Calculated properties

| Compound | Space group | Functional | Result |
|---|---|---|---|
| GaIr$_2$Fe$_4$Si | P-4m2, no. 115 | r2SCAN+SOC | magnetic anisotropy energy density 1.65 MJ/m³; magnetic anisotropy energy (MAE) 0.26 meV per magnetic atom; magnetic anisotropy field H$_K$ 3.3 T; magnetic hardness parameter 1.13; BH_max limit 321 kJ/m³ |
| RhPdMnS$_4$ | Imma, no. 74 | r2SCAN+SOC | magnetic anisotropy energy density 0.044 MJ/m³; magnetic anisotropy energy (MAE) 0.034 meV per magnetic atom; magnetic anisotropy field H$_K$ 0.44 T; magnetic hardness parameter 0.94; BH_max limit 13 kJ/m³ |
| Ga$_2$CoY$_6$ | P-62m, no. 189 | r2SCAN+SOC | magnetic anisotropy energy density 0.49 MJ/m³; magnetic anisotropy energy (MAE) 0.70 meV per magnetic atom; total spin magnetisation (μ₀M_spin) 0.11 T |
| TiMn$_2$Na$_2$Se$_6$ | C2/m, no. 12 | r2SCAN+SOC | magnetic anisotropy energy density 0.20 MJ/m³; magnetic anisotropy energy (MAE) 0.16 meV per magnetic atom |
| Al$_8$Cr$_4$Th | I4/mmm, no. 139 | r2SCAN+SOC | magnetic anisotropy energy density 1.07 MJ/m³; magnetic anisotropy energy (MAE) 0.36 meV per magnetic atom |
| Pt$_9$VMg$_2$ | P4/mmm, no. 123 | r2SCAN+SOC | magnetic anisotropy energy density -0.33 MJ/m³; magnetic anisotropy energy (MAE) -0.37 meV per magnetic atom |
| Ba2CaCr2O6 | I4/mmm | r2SCAN+SOC | magnetic anisotropy energy density -0.062 MJ/m³; magnetic anisotropy energy (MAE) -0.030 meV per magnetic atom |
| InNb$_2$Ti$_3$ | P4/mmm, no. 123 | r2SCAN+SOC | magnetic anisotropy energy density -0.30 MJ/m³; magnetic anisotropy energy (MAE) -0.067 meV per magnetic atom |